Computed values

DFT-r2SCAN predicts that the (11-20) surface of AlB2-type HfB2 in P6/mmm (4.7 Å film) has an avg. NN distance r_NN of 1.997 Å, a distance between the top and bottom atomic planes of the slab of 3.242 Å and a minimum atomic pair distance r_min of 1.728 Å. DFT-PBE gives the (010) surface of CoNiF4 in Cmmm (13.3 Å film) an ionization energy of 5.99 eV.